tetragonal NbRuCu (I4mm); BEEF-vdW; near-Fermi-level density of states (DOS, window half-width ≈ 0.2 eV) 0.749 states/eV per atom; average electron speed at the Fermi level 2.073 10⁵ m/s
ilmenite-type nickel(II) titanate(112̄0), film 5.0 angstroms in thickness; LDA+U (remark: not the ground state; doubtful: it includes the strain energy of another functional's geometry); surface energy γ 1.89 J/m^2
tetragonal Au₈AgZn₅ (I4̄), In_Zn (site 1 of 2), 1 out of 10; HSE06 (remark: doubtful); substitutional energy 0.30 eV
Y4CuSn8 (Pmm2), Sc substituting for Y (site 3 of 4), 1 in 8; r²SCAN; near-Fermi-level density of states (DOS, window half-width ≈ 0.4 eV) 0.345 states/eV per atom
orthorhombic NbW₆Mo₅ (Immm); HISS; near-Fermi-level density of states (DOS, window half-width ≈ 0.4 eV) 0.321 states/eV per atom
trigonal W₂V₂S₅Te₃ (P3m1), neutral v_Te (site 2 of 3), 36-atom cell, chemical potentials of the pure elements; BEEF-vdW (remark: doubtful: it includes the strain energy of another functional's geometry); defect formation energy 1.41 eV
hexagonal Nb₃S₄ (P6₃/m), Ni_Nb, 1 out of 12; r²SCAN; a-axis lattice constant 9.634 Å; c 3.403 Å; average distance from the dopant site to its 8 nearest neighbors 2.627 Å; relative change in mean atomic volume 0.766 %
monoclinic Zr₇C₃N₄ (Cm); SCAN+rVV10; near-Fermi-level density of states (DOS, window half-width ≈ 0.4 eV) 0.227 states/eV per atom